Within PBEsol, wurtzite GaN carrying Mg on the cation sublattice at 2.08% site occupancy and O on the anion sublattice at 2.08% site occupancy (zero pressure, one Ga47MgN47O SQS) (remark: not checked against measurements) is found to have a k_t² of 1.6 %. Within r²SCAN+rVV10, Ga0.75Sc0.25N (wurtzite), B content 4.17% of cation sites (zero pressure, one Ga34Sc12B2N48 SQS) (remark: not checked against measurements) is found to have a k_t² of 6.4 %. Within HSE06, wurtzite-structure Al0.75Sc0.25N containing 4.17 at.% zinc and 4.17 at.% silicon relative to total cations (zero pressure, one Al32Sc12Si2Zn2N48 SQS) (remark: the same calculation in r2SCAN+rVV10 missed its lab check) is found to have a k_t² of 15.4 %. wurtzite AlN with Sr on 4.17% of the cation sites and Si on 4.17% of the cation sites (stress-free, one quasi-random Al44Sr2Si2N48 cell) was studied in r2SCAN (remark: the same calculation in r2SCAN+rVV10 missed its lab check), where its k_t² equals 6.0 %. Within r²SCAN+rVV10, GaN (wurtzite), In content 8.33% of cation sites (zero pressure, one Ga44In4N48 SQS) (remark: not checked against measurements) is found to have a k_t² of 1.9 %. Within PBEsol, wurtzite GaN with Mg on 12.5% of the cation sites and Hf on 12.5% of the cation sites (stress-free, one quasi-random Ga36Mg6Hf6N48 cell) (remark: not checked against measurements) is found to have a k_t² of 6.8 %. wurtzite AlN with Mg on 16.7% of the cation sites and Zr on 16.7% of the cation sites (stress-free, one quasi-random Al32Mg8Zr8N48 cell) was studied in HSE06 (remark: the same calculation in r2SCAN+rVV10 missed its lab check), where its k_t² equals 18.3 %. P6_3mc AlN ((0001) film, biaxial in-plane strain of -2%) was studied in r²SCAN+rVV10 (remark: this method missed its lab check), where its k_t² equals 3.9 %. Within LDA, wurtzite-phase AlN in which 12.5% of the cations are replaced by magnesium and 12.5% by zirconium, with the substituents filling entire cation columns along the polar axis (unstrained Al36Mg6Zr6N48 supercell) (remark: the same calculation in r2SCAN+rVV10 missed its lab check) is found to have a k_t² of 13.1 %. wurtzite-structure AlN containing 25 at.% magnesium and 25 at.% zirconium relative to total cations (zero pressure, one Al24Mg12Zr12N48 SQS) was studied in r2SCAN (remark: the same calculation in r2SCAN+rVV10 missed its lab check), where its k_t² equals 29.3 %. wurtzite Al0.67Sc0.33N with La on 8.33% of the cation sites (stress-free, one quasi-random Al28Sc16La4N48 cell) was studied in r2SCAN (remark: the same calculation in r2SCAN+rVV10 missed its lab check), where its k_t² equals 15.9 %. GaN (wurtzite), Sc content 33.3% of cation sites ((0001) film, -3% biaxial strain, one Ga32Sc16N48 SQS) was studied in LDA (remark: not checked against measurements), where its k_t² equals 2.1 %. Within r2SCAN, wurtzite-type AlN containing Si at 6.25% of cation sites and charge-balancing cation vacancies at 2.08% of cation sites ((0001) film, +2% biaxial strain, one Al44Si3N48 SQS) (remark: the same calculation in r2SCAN+rVV10 missed its lab check) is found to have a k_t² of 11.1 %. Within LDA, GaN (wurtzite), In content 33.3% of cation sites ((0001) film, +1% biaxial strain, one Ga32In16N48 SQS) (remark: not checked against measurements) is found to have a k_t² of 3.5 %. AlN (wurtzite), B content 16.7% of cation sites ((0001) film, -1% biaxial strain, one Al40B8N48 SQS) was studied in r²SCAN+rVV10 (remark: this method missed its lab check; functionals disagree widely), where its k_t² equals 1.5 %. Within r²SCAN+rVV10, Al0.83Sc0.17N (wurtzite), La content 16.7% of cation sites (zero pressure, one Al32Sc8La8N48 SQS) (remark: this method missed its lab check) is found to have a k_t² of 10.6 %. Within PBEsol, wurtzite ZnO with Mg on 25% of the cation sites, with the dopants filling adjacent basal planes in turn (stress-free, Zn36Mg12O48 cell) (remark: not checked against measurements) is found to have a k_t² of 10.4 %. Al0.67Sc0.33N (wurtzite), B content 8.33% of cation sites ((0001) film, -1% biaxial strain, one Al28Sc16B4N48 SQS) was studied in LDA (remark: the same calculation in r2SCAN+rVV10 missed its lab check), where its k_t² equals 10.5 %. Mg/Zr co-substituted wurtzite-type AlN with cation fractions x_Mg = 25% and x_Zr = 25% and the dopants successively filling adjacent cation planes normal to [0001] (unstrained Al24Mg12Zr12N48 supercell) was studied in HSE06 (remark: the same calculation in r2SCAN+rVV10 missed its lab check), where its k_t² equals 9.7 %. Within PBEsol, Al0.67Sc0.33N (wurtzite), La content 2.08% of cation sites (zero pressure, one Al31Sc16LaN48 SQS) (remark: the same calculation in r2SCAN+rVV10 missed its lab check) is found to have a k_t² of 22.8 %. Within r²SCAN+rVV10, wurtzite GaN with Zn on 8.33% of the cation sites and Ta on 4.17% of the cation sites (stress-free, one quasi-random Ga42Zn4Ta2N48 cell) (remark: not checked against measurements) is found to have a k_t² of 2.0 %. Within HSE06, wurtzite-structure GaN containing 8.33 at.% zinc and 8.33 at.% titanium relative to total cations (zero pressure, one Ga40Zn4Ti4N48 SQS) (remark: not checked against measurements) is found to have a k_t² of 1.9 %. Within LDA, Al0.75Sc0.25N (wurtzite), La content 8.33% of cation sites ((0001) film, -2% biaxial strain, one Al32Sc12La4N48 SQS) (remark: the same calculation in r2SCAN+rVV10 missed its lab check) is found to have a k_t² of 12.5 %. Within HSE06, Ga0.75Sc0.25N (wurtzite), La content 2.08% of cation sites (zero pressure, one Ga35Sc12LaN48 SQS) (remark: not checked against measurements) is found to have a k_t² of 7.2 %. GaN (wurtzite), La content 33.3% of cation sites ((0001) film, +2% biaxial strain, one Ga32La16N48 SQS) was studied in LDA (remark: not checked against measurements; functionals disagree widely), where its k_t² equals 5.6 %. Within r2SCAN, AlN (wurtzite), Sc content 16.7% of cation sites (zero pressure, one Al40Sc8N48 SQS) (remark: the same calculation in r2SCAN+rVV10 missed its lab check) is found to have a k_t² of 11.8 %. wurtzite-structure AlN containing 8.33 at.% calcium and 8.33 at.% titanium relative to total cations ((0001) film, +1% biaxial strain, one Al40Ca4Ti4N48 SQS) was studied in r2SCAN (remark: the same calculation in r2SCAN+rVV10 missed its lab check), where its k_t² equals 10.9 %. wurtzite-structure AlN containing 8.33 at.% magnesium and 8.33 at.% silicon relative to total cations ((0001) film, +2% biaxial strain, one Al40Mg4Si4N48 SQS) was studied in r²SCAN+rVV10 (remark: this method missed its lab check), where its k_t² equals 12.2 %. Within LDA, AlN (wurtzite), Gd content 33.3% of cation sites ((0001) film, -3% biaxial strain, one Al32Gd16N48 SQS) (remark: the same calculation in r2SCAN+rVV10 missed its lab check) is found to have a k_t² of 3.8 %. wurtzite GaN with Mg on 8.33% of the cation sites and Hf on 8.33% of the cation sites ((0001) film at 0% biaxial strain, one quasi-random Ga40Mg4Hf4N48 cell) was studied in LDA (remark: not checked against measurements), where its k_t² equals 4.6 %. wurtzite-structure AlN containing 16.7 at.% calcium and 16.7 at.% silicon relative to total cations ((0001) film, +1% biaxial strain, one Al32Ca8Si8N48 SQS) was studied in r²SCAN+rVV10 (remark: this method missed its lab check), where its k_t² equals 5.6 %. Al0.67Sc0.33N (wurtzite), B content 16.7% of cation sites ((0001) film, +1% biaxial strain, one Al24Sc16B8N48 SQS) was studied in LDA (remark: the same calculation in r2SCAN+rVV10 missed its lab check), where its k_t² equals 25.5 %.